DFT results

| crystal | case | method | remark | quadrupole coupling C_Q of ¹⁷O [MHz] |
|---|---|---|---|---|
| a-InGaZnO₄ at a low density of 4.75 g/cm³ | O atom (bonded to 1 In, 1 Ga and 1 Zn; to 1 In, 2 Ga and 1 Zn without the defect; 3.31 Å from the defect) at interstitial H (charge +1; as a hydroxyl; nearest metals In at 2.6 Å, In at 2.6 Å, Zn at 3.7 Å, Zn at 3.7 Å and Zn at 3.8 Å) | HSE06 on r2SCAN geometries | such values missed their lab check; a learned potential made the glass; the sign means little, as η is near 1 | -5.84 |